Computed values

Q: What does SevenNet-l3i5 (machine-learned potential) give for cubic AuSn₂ (space group Fm-3m, #225)?
A: The single-crystal elastic constant C11 is 65.12 GPa, the single-crystal elastic constant C12 is 53.60 GPa and the single-crystal elastic constant C44 is -2.67 GPa.

Q: What does EAM (force field) give for cubic MoNi₃ (space group Pm-3m, #221)?
A: The single-crystal elastic constant C11 is 138.6 GPa, the single-crystal elastic constant C12 is 155.8 GPa, the single-crystal elastic constant C44 is 118.9 GPa and the maximum zone-centre phonon frequency ω_max of the modelled cell is 305.0 cm^-1.

Task: estimate the PBEsol result for hexagonal MgAuB₄ (space group P6/mmm, #191) (periodic 1/1 multilayer) (remark: doubtful: the cell is unstable against strain in DFT).
Answer: single-crystal elastic constant C11 294.0 GPa, single-crystal elastic constant C12 213.9 GPa, single-crystal elastic constant C13 92.78 GPa, single-crystal elastic constant C33 228.4 GPa and single-crystal elastic constant C44 -91.86 GPa